LAK on r2SCAN geometries run on amorphous InGaZnO4, In atom (neighbours O at 2.10, 2.11, 2.12, 2.15 and 2.21 Å; nearest metal Ga at 3.00 Å; 2.42 Å from the defect) at an O vacancy (charge +1; the missing O was bonded to 2 In and 2 Zn; nearest metals In at 2.1 Å, Zn at 2.4 Å, In at 2.4 Å, Zn at 2.8 Å and Zn at 3.8 Å) (remark: a learned potential made the glass; it may ionize in a larger cell; this form is never the stable one in HSE06) finished: net s spin on the atom (in its PAW sphere) = 0.005 electrons, net p spin on the atom (in its PAW sphere) = 0.001 electrons, net d spin on the atom (in its PAW sphere) = 0.002 electrons
ωB97M-V//ωB97X-D3(BJ) run on gas-phase dissociative ionization e⁻ + InMe(NEtMe) → InMe + NEtMe⁺ (rearranged) + 2 e⁻ (remark: not checked against measurements) finished: thermochemical threshold energy at 0 K = 6.22 eV
r2SCAN ΔSCF on r2SCAN+rVV10 geometries run on dehydrated amorphous SiO2 surface exposing strained silicon atoms and bearing 1.4 free OH groups per square nanometer, C atom (bonded to 2 H and 2 C; the higher in binding energy of 2 such) of intact adsorbed BuSH, coverage 0.69 × 10¹⁴ cm⁻² (remark: not checked against measurements; one small patch, and a learned potential made the glass; the surface is metastable, as it has a lower form) finished: core-level C 1s binding-energy shift (relative to C bonded to 2 H and 2 C in gaseous BuSH, 1.52 and 1.53 Å from its heavy neighbours) = 0.56 eV, initial-state part of the C 1s shift (relative to C bonded to 2 H and 2 C in gaseous BuSH, 1.52 and 1.53 Å from its heavy neighbours) = 1.33 eV, final-state (screening) part of the C 1s shift (relative to C bonded to 2 H and 2 C in gaseous BuSH, 1.52 and 1.53 Å from its heavy neighbours) = -0.77 eV
PBEsol on rescaled r2SCAN geometries run on Ir in Fm-3m, self-supporting film (orientation (110), thickness 0.68 nm), 5 atomic layers thick, [001] transport direction, T = 300 K (remark: not checked against measurements; functionals differ widely on its moments) finished: ballistic conductance per width (Fermi level shifted by -0.2 eV) = 11.5 G₀/nm, ballistic conductance per width (Fermi level shifted by -0.1 eV) = 12.6 G₀/nm, ballistic conductance per width (Fermi level shifted by +0.1 eV) = 12.8 G₀/nm, ballistic conductance per width (Fermi level shifted by +0.2 eV) = 12.2 G₀/nm
PBEsol run on wurtzite Al0.67Sc0.33N with substitutional Zn on 18.8% of cations, charge-compensated by N vacancies on 6.25% of the N sublattice, unstressed, one Al23Sc16Zn9N45 SQS, +P to −P along the lowest unconstrained path located, 48 f.u. switched (remark: not checked against measurements) finished: switching barrier = 18.3 meV per formula unit
r²SCAN run on polar orthorhombic (Pca21) ZrO2 with Ca on 3.12% of the cation sites and compensating vacancies on 1.56% of the O sites, (001) film at +1% biaxial strain, one quasi-random Zr31CaO63 cell, single domain, axis 1 the long one and 3 along the polarization as counted from fluorite (remark: not checked against measurements) finished: elastic constant C11 = 288 GPa, elastic constant C22 = 361 GPa, elastic constant C33 = 357 GPa, elastic constant C23 = 115 GPa, elastic constant C13 = 86 GPa, elastic constant C12 = 101 GPa
PBEsol run on cubic BAs in F-43m, interstitial Al atom (Al_i), q = +1 (remark: rough, as its electronic state depends on the k-points; the force constants are rough) finished: on-site force constant of Al (softest direction) = 14.6 eV/Å², on-site force constant of Al (intermediate direction) = 14.6 eV/Å², on-site force constant of Al (stiffest direction) = 16.0 eV/Å²
HSE06 ΔSCF on r2SCAN+rVV10 geometries run on In2O3(111) (bixbyite, clean surface), O atom (in ClMoO2; bonded to Mo, and to In of the surface; one of 2 alike) of the adsorbed product of the step MoO2Cl2 → MoO2Cl* + Cl*, coverage 0.56 × 10¹⁴ cm⁻² (remark: its lab check passed, but had no case like this; the product may have lower forms) finished: core-level O 1s binding energy (from the vacuum level of the adsorbate-free surface, calibrated to one measured line) = 536.54 eV, core-level O 1s binding-energy shift (relative to the substrate's own line) = 1.63 eV